DFT results

the gas-phase ion-pair formation e⁻ + Zn(GeH3)Cl → ZnCl⁻ + GeH3⁺ + e⁻ by CCSD(T)//ωB97X-D3(BJ) (remark: not checked against measurements) -> reaction threshold energy from thermochemistry at 0 K 8.87 eV